Calculated properties

- trigonal Pt<sub>2</sub>NbSe<sub>5</sub>Te in No. 156: DFT (PBEsol) density of electronic states g(E) within roughly 0.2 eV on either side of the Fermi level 0.378 states/eV per atom